Simulation summary

We ran r²SCAN on Mg4PdAu3 (R-3m) and found that its shear modulus is 37.2 GPa, its Young's modulus is 98.8 GPa, its Poisson's ratio is 0.33, its density ρ is 9.68 g/cc, its hydrostatic bulk modulus is 95.2 GPa and its universal elastic anisotropy index is 1.7.
We ran HSE on La2BiInO7 (Imma) and found that its computed band gap is 2.16 eV.
We ran r2SCAN+rVV10 on anti-Ruddlesden-Popper Sr4P2O (I4/mmm) and found that its bulk-to-shear modulus ratio is 1.48, its longitudinal sound velocity is 5.24 km/s, its transverse sound velocity is 3.12 km/s, its Debye velocity is 3.46 km/s, its Debye temperature T_D is 347 K and its theoretical minimum κ_L is 0.73 W/m·K.
When Ba6ZnRu2O12 (C2/m) is calculated with r2SCAN shifted to the HSE06 gap, the absorption threshold for vertical transitions at α = 1 μm⁻¹ is 2.87 eV, the computed absorption onset energy minus bandgap is 0.12 eV, the absorption threshold for vertical transitions at α = 10 μm⁻¹ is 2.92 eV, the α_dir(589 nm) is 0.00 per μm and the theoretical maximum power conversion efficiency of a 0.5 μm thick solar cell from direct absorption is 6.2 %.